Simulation summary

We ran DFT-HSE06 on NbCr2Se5S in Cm (-0.5% uniaxial strain along [010]) (remark: doubtful: the run may have ended in a false, metastable or unconverged electronic or spin state) and found that its magnetic moment per atom is 0.60 Bohr magnetons per atom. When ZrTiSi2 in #25 (under 9 GPa pressure) is calculated with PET-MAD-S 1.6 (machine-learned potential), the atomic volume is 15.4 Å³/atom. When ZrNi2Si2 in #139 ((100) plane strained biaxially by -2%) is calculated with PBEsol+DMFT, the largest persistent d-electron local moment in the paramagnet is 0.055 μ_B, the largest instantaneous d-shell moment m_inst is 0.961 μ_B and the quasiparticle mass enhancement is 1.127. When 1T-Li2NiO2 (up-up-down spin configuration) is calculated with DFT-PBEsol, the largest local spin magnetic moment μ_spin is 1.504 μ_B and the magnetic energy difference E − E(FM start) is 30.83 meV per Ni atom.